Computed values

Formula & Space group & Theory & Result \\
\hline
Li$_8$SrCd$_4$ intermetallic & I4/mmm & r²SCAN & σ$_{abs}$/V for a small spherical nanoparticle in water at λ = 400–700 nm 42 μm²/μm³; σ$_{abs}$/V for a small spherical nanoparticle in water at λ = 700–1350 nm 3.8 μm²/μm³ \\
Ca$_5$Pd$_4$In intermetallic & P4/mmm & r²SCAN & zz component of the In electric-field-gradient tensor in its principal axis system -2.78 ×10²¹ V/m²; EFG asymmetry parameter η at the In site 0.00; magnitude of e²qQ/h at the In site 52.0 MHz; highest NQR transition frequency for In 8.66 MHz \\
Zr$_4$CN$_3$ & R$\bar{3}$m & r²SCAN & reflectance at a wavelength of 450 nm 18 %; reflectance at a wavelength of 550 nm 68 %; reflectance at a wavelength of 633 nm 88 %; reflectance at a wavelength of 650 nm 89 % \\
dysprosium copper silicide (DyCuSi) & P6$_3$/mmc & r²SCAN & ΔH$_f$ -0.7 eV atom⁻¹ \\